Computed values

r²SCAN+rVV10 gives In2TaF8 (space group P-1, #2) a Drude plasma frequency of 1.95 eV, a √⟨v_F²⟩ of 3.86 ×10⁵ m/s, a bulk resistivity × electron mean free path of 52.2 ×10⁻¹⁶ Ω m², a smallest principal plasma frequency of 0.57 eV, a maximum plasma energy ħω_p of 2.46 eV and a resistivity–mean free path product along the best axis of 33.4 ×10⁻¹⁶ Ω m². DFT-r2SCAN gives La4IrGe3 (space group Pmm2, #25) a Drude plasma frequency of 2.43 eV, a √⟨v_F²⟩ of 2.81 ×10⁵ m/s, a bulk resistivity × electron mean free path of 25.4 ×10⁻¹⁶ Ω m², a smallest principal plasma frequency of 1.48 eV, a maximum plasma energy ħω_p of 3.19 eV and a resistivity–mean free path product along the best axis of 16.1 ×10⁻¹⁶ Ω m².